DFT results

[RPBE] Si diffusion along the coincidence interface of Cu(111) with Si-terminated 3C-SiC(111), 13:9 lattice match, 13.9° rotation, strains of -1.4% and -1.4% in SiC (remark: the same calculation in r2SCAN missed its lab check; an idealized interface; may depend on the cell's width): energy barrier for Si interstitial or interstitialcy migration along [-101] = 0.79 eV, energy barrier for Si interstitial or interstitialcy migration along [1-21] = 0.79 eV